Computed values

When the (100) facet of Ca₂MnAl₂Si₃O₁₂(OH) (space group P2₁/m, No. 11) (terminated by Ca over O, O and O) is calculated with r²SCAN+U, the depth of empty surface states below the conduction band minimum is 1.22 eV and the directionally averaged tensile surface stress is 2.8 N/m.

We ran r²SCAN+rVV10 on CrTeI (space group Pmmn, No. 59) and found that its abs(m_spin) on Cr (SOC) is 3.19 Bohr magnetons, its abs(m_spin) on Te (SOC) is 0.22 Bohr magnetons and its net spin moment μS from a spin-orbit calculation is 3.05 μB per formula unit.